Task: estimate the SOGGA result for a neutral lanthanum vacancy defect (VLa) in tetragonal La$_{2}$Zn$_{5}$Al$_{3}$ (P$\bar{4}$m2, tetragonal) (40 atoms per supercell).
Answer: electronic density of states near the Fermi level (within about 0.4 eV) 0.461 states/eV per atom